Formula	Case	Functional	Remark	Result
NH2-functionalized (101) face of α-cristobalite SiO2 (4.9 groups/nm²)	band of the wag of NH2 bonded to Si (mixed with the Si-N stretch of NH2 bonded to Si; 2 modes per cell) at the reacting site after the step N-H* + HfCl4 → N-HfCl3* + HCl, cell area 1.6 nm²	r2SCAN+rVV10	such values missed their lab check in r2SCAN+rVV10; one of several forms of this termination; the product may have lower forms; less sure, as it couples to atoms that were held	lowest harmonic frequency in the band 603 1/cm; harmonic wave number of the uppermost mode in the band 616 1/cm; harmonic frequency ω seen with the IR field perpendicular to the surface plane 615 1/cm; infrared absorption wavenumber (harmonic approx., in-plane field) 610 1/cm
AlN(10-10) slab with a single H adsorbed on every top-layer N and a single NH2 on every top-layer Al	band of the wag of NH2 bonded to Al and Hf (mixed with the twist of NH2 bonded to Al and Hf; 2 modes per cell) at the reacting site after the step N-H* + Hf(NEtMe)4 → N-Hf(NEtMe)3* + HNEtMe, cell area 0.9 nm²	r2SCAN+rVV10	noisy force constants; the product may have lower forms	lowest harmonic frequency in the band 847 1/cm; harmonic wave number of the uppermost mode in the band 877 1/cm
β-Si3N4(0001) with 6.0 NH2 and 6.0 NH per nm²	band of the rock of CH3 bonded to C (the higher in wavenumber of 2 such; 2 modes per cell) at the reacting site after the step N-H* + Hf(MeCp)2Me(OMe) → N-Hf(MeCp)2(OMe)* + CH4, 1.5 nm² cell	r2SCAN+rVV10	such values missed their lab check in r2SCAN+rVV10; the product may have lower forms	lowest harmonic frequency in the band 1041 1/cm; harmonic wave number of the uppermost mode in the band 1046 1/cm
bare Ru(0001)	band of the antisymmetric deformation of CH3 bonded to C (2 modes per cell) at the reacting site after the step EtSH → SEt* + H* (EtSH dissociates at a bond to H), 1.0 nm² cell	r2SCAN+rVV10	such values missed their lab check in r2SCAN+rVV10; the product may have lower forms	lowest harmonic frequency in the band 1468 1/cm; harmonic wave number of the uppermost mode in the band 1480 1/cm
H-terminated Si(100)-(2×1) (one H per dimer atom)	band of the skeletal bend at N bonded to two C and Hf (mixed with the skeletal bend at Hf bonded to three N and Si; the higher in wavenumber of 2 such; 2 modes per cell) at the reacting site after the step Si-H* + Hf(NEtMe)4 → Si-Hf(NEtMe)3* + HNEtMe, cell area 1.2 nm²	r2SCAN+rVV10	the product may have lower forms	lowest harmonic frequency in the band 425 1/cm; harmonic wave number of the uppermost mode in the band 434 1/cm; harmonic frequency ω seen with the IR field perpendicular to the surface plane 433 1/cm; infrared absorption wavenumber (harmonic approx., in-plane field) 425 1/cm
hydroxylated α-Al2O3(0001) with a bridging OH density of 15.3 nm⁻²	band of the bend of OH bonded to two Al (mixed with the bend of OH bonded to two Al and Hf; the higher in wavenumber of 2 such; 5 modes per cell) at the reacting site after the step O-H* + HfI4 → O-HfI3* + HI, cell area 1.4 nm²	r2SCAN+rVV10	such values missed their lab check in r2SCAN+rVV10; the product may have lower forms	lowest harmonic frequency in the band 868 1/cm; harmonic wave number of the uppermost mode in the band 947 1/cm
diamond(111), with one H on each top C atom	band of the C-H stretch of CH bonded to three C (4 modes per cell) at the reacting site before the step C-H* + SiMe3(NMe2) → C-SiMe3* + HNMe2, 0.9 nm² cell	r2SCAN+rVV10	-	lowest harmonic frequency in the band 2915 1/cm; harmonic wave number of the uppermost mode in the band 2926 1/cm
germanium (100)-(2×1) surface with one OH group and one hydrogen atom per dimer and the groups lined up on one side of the row	band of the rock of CH2 bonded to C and N (mixed with the rock of CH3 bonded to C; the lower in wavenumber of 2 such; 2 modes per cell) at the reacting site after the step O-H* + Hf(NEtMe)4 → O-Hf(NEtMe)3* + HNEtMe, cell area 1.3 nm²	r2SCAN+rVV10	the product may have lower forms	lowest harmonic frequency in the band 794 1/cm; harmonic wave number of the uppermost mode in the band 804 1/cm
hydroxylated m-ZrO2(-111) (4.5 μ-OH per nm²)	band of the O-H stretch of OH bonded to two Zr (5 modes per cell) at the reacting site before the step O-H* + HfCl4 → O-HfCl3* + HCl, cell area 1.3 nm²	r2SCAN+rVV10	such values missed their lab check in r2SCAN+rVV10	lowest harmonic frequency in the band 3745 1/cm; harmonic wave number of the uppermost mode in the band 3777 1/cm
aminated monoclinic HfO2(001), with 3.8 bridging NH2 and 3.8 bridging OH per nm²	band of the antisymmetric Hf-O stretch of OH bonded to two Hf (mixed with the skeletal bend at Hf bonded to N and six O; 4 modes per cell), 1.1 nm² cell	r2SCAN+rVV10	such values missed their lab check in r2SCAN+rVV10; less sure, as it couples to atoms that were held	lowest harmonic frequency in the band 523 1/cm; harmonic wave number of the uppermost mode in the band 540 1/cm
GaN(10-10) slab with a single H adsorbed on every top-layer N and a single NH2 on every top-layer Ga	band of the antisymmetric Ga-N stretch of NH bonded to three Ga (mixed with the skeletal bend at NH bonded to three Ga; skeletal bend at Ga bonded to four N; 11 modes per cell), cell area 1.0 nm²	r2SCAN+rVV10	less sure, as it couples to atoms that were held	lowest harmonic frequency in the band 565 1/cm; harmonic wave number of the uppermost mode in the band 622 1/cm
zinc-blende ZnS(110), with one H2S for each top Zn, a third of them split into SH and H	band of the Zn-S stretch of SH bonded to Zn (2 modes per cell), 1.2 nm² cell	r2SCAN+rVV10	-	lowest harmonic frequency in the band 300 1/cm; harmonic wave number of the uppermost mode in the band 306 1/cm
hydroxylated cubic bixbyite In2O3(111) at a bridging OH coverage of 3.4 per nm²	band of the rock of CH3 bonded to Si (the highest in wavenumber of 3 such; 3 modes per cell) at the reacting site after the step O-H* + SiMe3(NMe2) → O-SiMe3* + HNMe2, cell area 1.8 nm²	r2SCAN+rVV10	such values missed their lab check in r2SCAN+rVV10; noisy force constants; the product may have lower forms	lowest harmonic frequency in the band 824 1/cm; harmonic wave number of the uppermost mode in the band 849 1/cm